Computed values

1. Sn2GeSi (Pm), neutral antisite Ge on the Si sublattice (Ge(Si)) (next to 1 Ge and 3 Sn), simulation box of 24 atoms: DFT-PBEsol mean density of states in a window of roughly ±0.4 eV centred on EF 0.098 states/eV per atom
2. InNb4C2Se (P-6m2): optB86b-vdW mean density of states in a window of roughly ±0.4 eV centred on EF 0.460 states/eV per atom
3. PtMo2Ti (P42/mmc), neutral Ti vacancy (V(Ti)), simulation box of 32 atoms: DFT (r2SCAN) mean density of states in a window of roughly ±0.4 eV centred on EF 1.042 states/eV per atom
4. AlWNbC (P-3m1), neutral C vacancy (V(C)) (next to 6 W), simulation box of 32 atoms: hybrid DFT (HSE06) mean density of states in a window of roughly ±0.4 eV centred on EF 0.281 states/eV per atom
5. GaNiMgSr (R3m), substitutional La on the Sr site (La(Sr)), 1/8 substitution: r²SCAN+SOC mean density of states in a window of roughly ±0.4 eV centred on EF 0.624 states/eV per atom
6. Bi2AuMg6 (P-62m), neutral antisite Bi on the Mg sublattice (Bi(Mg)) (10-fold site), simulation box of 27 atoms: vdW-DF-C09 mean density of states in a window of roughly ±0.4 eV centred on EF 0.286 states/eV per atom
7. GaMnSc2C (C2/m): DFT (r2SCAN) mean density of states in a window of roughly ±0.4 eV centred on EF 0.371 states/eV per atom
8. Bi3CuLa5 (P63/mcm), substitutional Ag on the Cu site (Ag(Cu)), 1/4 substitution: DFT (r2SCAN) mean density of states in a window of roughly ±0.4 eV centred on EF 0.993 states/eV per atom
9. Pd7Pt3 (P-1), substitutional Au on the Pd site (Au(Pd)) (site 1 of 4), 1/21 substitution: DFT-PBEsol mean density of states in a window of roughly ±0.4 eV centred on EF 1.596 states/eV per atom
10. Zn3YMg3 (P63/m): WC mean density of states in a window of roughly ±0.4 eV centred on EF 0.408 states/eV per atom
11. Pt6Rh2CoSc3 (C2/m): hybrid DFT (HSE06) mean density of states in a window of roughly ±0.4 eV centred on EF 0.422 states/eV per atom, spin polarisation near the Fermi level 4.62 %, maximum site-projected spin moment 2.502 μB
12. Bi2In2Cu (C2/c), substitutional Mg on the In site (Mg(In)), 1/12 substitution: DFT-PBEsol mean density of states in a window of roughly ±0.4 eV centred on EF 0.390 states/eV per atom
13. rocksalt ScN: LAK mean density of states in a window of roughly ±0.4 eV centred on EF 0.009 states/eV per atom
14. Zn5Cu6Ge (P2/m): DFT-PBEsol mean density of states in a window of roughly ±0.4 eV centred on EF 0.251 states/eV per atom
15. Cu3NiPd4 (P4/mmm): r²SCAN+rVV10 mean density of states in a window of roughly ±0.4 eV centred on EF 0.672 states/eV per atom, spin polarisation near the Fermi level -42.93 %, maximum site-projected spin moment 1.121 μB
16. Rh9La3P2 (P-3m1), neutral La vacancy (V(La)) (site 2 of 2), simulation box of 28 atoms: vdW-DF-cx mean density of states in a window of roughly ±0.4 eV centred on EF 0.807 states/eV per atom
17. Zn3Pt2Sr (P6/mmm), neutral O at an interstitial site (O(i)), simulation box of 36 atoms: DFT (r2SCAN) mean density of states in a window of roughly ±0.4 eV centred on EF 0.316 states/eV per atom
18. dhcp Al (P63/mmc): WC mean density of states in a window of roughly ±0.4 eV centred on EF 0.388 states/eV per atom
19. NiPd2CoMn4 (I4/mmm): DFT-PBEsol mean density of states in a window of roughly ±0.4 eV centred on EF 0.580 states/eV per atom, spin polarisation near the Fermi level -3.87 %, G_Hill 65.46 GPa, aggregate Young's modulus Y (VRH) 174.0 GPa, elastic modulus C11 211.0 GPa, elastic modulus C12 147.9 GPa
20. W4GeSi7 (P4mm), substitutional Al on the Si site (Al(Si)) (site 4 of 5), 1/28 substitution: DFT (r2SCAN) mean density of states in a window of roughly ±0.4 eV centred on EF 0.158 states/eV per atom
21. Cd3ZnY2Mg (Cm): DFT (r2SCAN) mean density of states in a window of roughly ±0.4 eV centred on EF 0.570 states/eV per atom, G_Hill 26.97 GPa, aggregate Young's modulus Y (VRH) 70.64 GPa, formation energy referenced to the C2/m phases of MgY2Zn4 and MgY2Cd4 6.132 meV per atom, VRH Poisson's ratio 0.310, vL (polycrystal) 3.973 km s⁻¹
22. Ti2WNi (Fm-3m), Mo substituting for Ti, 1 in 16: r²SCAN+SOC mean density of states in a window of roughly ±0.4 eV centred on EF 0.659 states/eV per atom
23. Ba3Pt7B2 (C2/m), C substituting for B, 1 in 6: DFT-PBEsol mean density of states in a window of roughly ±0.4 eV centred on EF 0.319 states/eV per atom
24. BiLa4Te7 (P-4m2): HISS (remark: doubtful) mean density of states in a window of roughly ±0.4 eV centred on EF 0.146 states/eV per atom